Computed values

r²SCAN run on AgMgF6 (P-31c) finished: electric field gradient Vzz at Ag = -19.3 ×10²¹ V/m², silver electric field gradient (EFG) asymmetry parameter = 0.12, electric field gradient Vzz at Mg = -1.73 ×10²¹ V/m², magnesium electric field gradient (EFG) asymmetry parameter = 0.13, Mg quadrupolar coupling constant CQ (absolute value) = 8.32 MHz, highest ν_NQR(Mg) = 2.49 MHz